First-principles data

* gas-phase formation of SiI4 and HBr from SiBrI3 and HI by protonolysis: CCSD(T)//ωB97X-D3(BJ) 298 K reaction enthalpy 6.8 kJ/mol
* gas-phase dissociative ionization e⁻ + YPhCl2 → YCl2 + Ph⁺ + 2 e⁻: ωB97M-V//ωB97X-D3(BJ) (remark: not checked against measurements) thermochemical threshold E_th(0 K) 11.58 eV
* gas-phase protolysis TiCpCl2F + HF → TiCpClF2 + HCl: ωB97M-V//ωB97X-D3(BJ) (remark: this method missed its lab check on activation energies) enthalpy barrier at 298 K with respect to the free reactants on the singlet potential energy surface 23.8 kJ/mol
* zinc-blende Si0.5Ge0.5 [F-43m, #216], (B_Ge + F_i) complex, an ordered alloy, charge -1, spin 1/2, about Cs symmetry, nucleus: Si with 4 Ge at 2.35 to 2.40 Å, 2.35 Å from the atom with the most spin: r²SCAN on HSE06 geometries (remark: this charge is never the stable one; probably depends on the cell's size) integrated spin magnetization in the atom's Voronoi volume 0.037 electrons
* rutile GeO2, point defect Sc_Ge, charge 0, spin 1/2, about Cs symmetry, nucleus: O with 2 Ge at 1.95 to 1.97 Å and 1 Sc at 2.16 Å, with the most spin: DD-PBE0 on HSE06 geometries isotropic ¹⁷O HFCC -50.8 MHz, axial component of the ¹⁷O hyperfine tensor, (A∥ − A_iso)/2 -120 MHz, e²qQ/h for ¹⁷O -11.6 MHz, integrated spin magnetization in the atom's Voronoi volume 0.784 electrons
* adsorbed cyclic C(CH2CH3)CH2CH2CH2CH on the RuAl(110) surface exposing both Al and Ru: optB88-vdW//rev-vdW-DF2 (remark: the same calculation in rev-vdW-DF2 missed its lab check on binding energies) Gibbs free energy change on adsorption (harmonic) at 200 °C and 10 Pa -0.04 eV, Gibbs free energy change on adsorption (harmonic) at 300 °C and 10 Pa 0.25 eV, Gibbs free energy change on adsorption (harmonic) at 400 °C and 10 Pa 0.54 eV
* inward O diffusion step at the IrAl(110) surface terminated by Al and Ir, the most weakly bound atom of an adsorbed layer of 5.9 O atoms/nm² (3 per cell), with the others left on the surface, from its most stable site on the surface to that up to 2.15 Å deep: RPBE + harmonic transition-state theory on rescaled rev-vdW-DF2 geometries and vibrations (remark: not checked against measurements; rough, as the saddle is mainly a motion of other atoms; the saddle leads to a state with another adatom moved) rate constant at 200 °C expressed as log₁₀(k/s⁻¹) -16.7, rate constant at 300 °C expressed as log₁₀(k/s⁻¹) -11.5, rate constant at 400 °C expressed as log₁₀(k/s⁻¹) -7.9
* α-quartz SiO2(10-10) with 7.6 vicinal silanols per nm², Cl atom (bonded to B; accepting an H bond from O; one of 3 alike) of intact adsorbed BCl3, coverage 0.76 per nm²: HSE06 ΔSCF on r²SCAN+rVV10 geometries (remark: its lab check passed, but had no case like this) Cl 2p3/2 binding energy (referenced to the vacuum level of the adsorbate-free surface, calibrated to one measured line) 205.00 eV
* W diffusion along the Σ17 (530)[001] symmetric tilt grain boundary in bcc Mo: r²SCAN (remark: this method missed its lab check) segregation energy relative to the most stable site in bulk Mo (negative = favourable) 0.01 eV
* dicobalt hexacarbonyl tert-butylacetylene adsorbed on bare InP(110), coverage 0.68 per nm², intact: r²SCAN+rVV10 minimum O-In distance between adsorbate O and surface In 2.69 Å, largest Δr(Co–C) upon adsorption -0.014 Å
* bare Ta(110) slab, surface Ta atom (bonded to H and 10 Ta, and to C and Pt of the adsorbate; 0.2 Å above the adsorbate-free surface's top heavy atom) beside reacted Pt(MeCp)Me3 (split into C8H13Pt (on Ta) and CH3 (on Ta)), coverage 0.81 per nm²: PBEsol ΔSCF on r²SCAN+rVV10 geometries (remark: its lab check passed, but had no case like this; other products may be lower) E_B(Ta 4f7/2) (E_F = 0, calibrated to one experimental line) 22.24 eV, Ta 4f7/2 chemical shift referenced to the substrate's own Ta 4f7/2 line 0.67 eV
* aqueous-phase Si–N bond breaking by NH3 in silicon nitride modeled by the Si(NH2)3-NH2 cluster, 3 further explicit waters, etchant at 1 mol/L, associative path: ωB97M-V/C-PCM//B3LYP-D4 (remark: this method missed its lab check; in ωB97M-V/SMD it lies below a neighboring minimum, so is no barrier from that side) relative Gibbs energy of TS4 (Si-N bond breaking, 25 °C, separated reactants set to zero) 65.3 kJ/mol
* unsupported (010) nanosheet comprising 6 cationic layers of orthorhombic Pca21-Hf0.5Zr0.5O2, polar axis c, Hf and Zr in alternate planes, with 3 H2O taken up on each face per 27 Å² cell: LDA on r²SCAN+rVV10 geometries (remark: not checked against measurements; some molecules are loosely bound and turn easily; sensitive to the arrangement of H) unsigned vacuum potential jump ΔV_vac between opposite faces 0.06 eV
* Ti substituting for Al at the coincidence interface of Al-terminated θ-CuAl2(001) with two sheets of graphene, substituting on the most compressed Al site, one solute atom per 1.08 nm², matched at 3:20 surface cells, rotated by 15°, graphene strained by 3.5% and -0.4%: r²SCAN+rVV10 (remark: not checked against measurements; an idealized interface, with no sites tried inside the graphene) solute binding energy relative to a substitutional site in bulk CuAl2, negative if bound 0.24 eV
* gas-phase oxidative addition Pt(CH3)2(cod) + SiH2Cl2 → Pt(SiH2Cl)(CH3)2(cod)Cl, cod: 1,5-cyclooctadiene: ωB97X-D3(BJ) ΔS_r(T = 298 K, P = 1 bar) -180.1 J/(mol K), ΔZPE_rxn 10.4 kJ/mol
* gas-phase formation of SiCl(OH)3 and HCl from SiCl2(OH)2 and H2O by protonolysis: PW6B95-D3(BJ)//ωB97X-D3(BJ) (remark: the same calculation in ωB97M-V missed its lab check on activation energies; part of the path wasn't followed, so the barrier may be higher) enthalpy barrier at 298 K with respect to the free reactants on the singlet potential energy surface 47.0 kJ/mol